Calculated properties

Within PBEsol, tetragonal TiNbN$_{2}$ [P4/mmm] (+0.8% (110) biaxial strain) is found to have a theoretical band gap of 0.00 eV.

tetragonal YSc$_{2}$InN$_{4}$ [P4mm] was studied in GW (G0W0 from PBEsol), where its theoretical band gap equals 1.26 eV.